ordered Ge0.5Si0.5O2 [P21/c], (010) surface, 6.5 Å film
functional: vdW-DF-cx
remark: doubtful: it includes the strain energy of another functional's geometry
E_surf: 1.4 J m⁻²

MnNi2P2Sc [Pmc21], (010) surface, 6.9 Å film
functional: DFT-PBEsol
E_surf: 1.9 J m⁻²

FeNi [R-3m], (11-20) surface, 8.8 Å film
functional: DFT-PBE
E_surf: 2.2 J m⁻²

CoCuV [Imm2], (010) surface, 14.0 Å film
functional: DFT-PBE
remark: doubtful: it includes the strain energy of another functional's geometry
E_surf: 3.0 J m⁻²

Mg2S3Te3Zn4 [Cm], (010) surface, 18.5 Å film
functional: DFT (r2SCAN)
E_surf: 0.2 J m⁻²

YNi2Si2 [I4/mmm], (100) surface, 5.9 Å film
functional: DFT-PBEsol
E_surf: 2.0 J m⁻²

Al3PAsSb [P3m1], (11-20) surface, 4.1 Å film
functional: MACE-MPA-0 (machine-learned potential)
E_surf: 0.5 J m⁻²

rosiaite-type lead metaantimonate, (11-20) surface, 5.4 Å film
functional: DFT (r2SCAN)
remark: doubtful: it includes the strain energy of another functional's geometry
E_surf: 1.0 J m⁻²

chalcopyrite magnesium silicon arsenide, (110) surface, 12.6 Å film
functional: CHGNet 0.3.0+D3(BJ) (machine-learned potential)
E_surf: 0.7 J m⁻²

ordered Mg0.2Zn0.8S [R3m], (11-20) surface, 7.8 Å film
functional: SevenNet-0 (machine-learned potential)
E_surf: 0.5 J m⁻²

wurtzite ZnTe [P63mc], (10-10) surface, 7.4 Å film
functional: PET-OMat-S (machine-learned potential)
E_surf: 0.2 J m⁻²
experimental value: ZnTe (F-43m): surface energy 0.56 J/m² ((110) face, fracture energy, fracture experiments)

ordered In0.5Ga0.5N [R-3m], (11-20) surface, 6.3 Å film
functional: PET-MAD-S 1.6 (machine-learned potential)
E_surf: 1.5 J m⁻²

indium(III) antimonide (InSb), (110) surface, 9.2 Å film
functional: PET-MAD-S 1.6+D3(BJ) (machine-learned potential)
E_surf: 0.6 J m⁻²

C40 chromium disilicide [P6222], (0001) surface, 10.5 Å film
functional: DFT-PBE
remark: doubtful: it includes the strain energy of another functional's geometry
E_surf: 1.9 J m⁻²

Ni5Pt [C2/m], (100) surface, 18.4 Å film
functional: SevenNet-l3i5 (machine-learned potential)
E_surf: 2.2 J m⁻²

VMo4 [Fmmm], (010) surface, 6.7 Å film
functional: MACE-MPA-0 (machine-learned potential)
E_surf: 2.8 J m⁻²